compound & symmetry & functional & calculated bandgap [eV] \\
\hline
orthorhombic ordered Mg0.25Zn0.75Se & Pmm2 & PBE & 1.43 \\